Simulation summary

Within r²SCAN, ZrFe$_4$Si$_2$ (space group P4$_2$/mnm, no. 136) (remark: doubtful) is found to have a formation energy of -0.39 eV/atom.
benitoite-type BaSi$_4$O$_9$ was studied in SevenNet-0 (machine-learned potential), where its formation energy equals -2.88 eV/atom.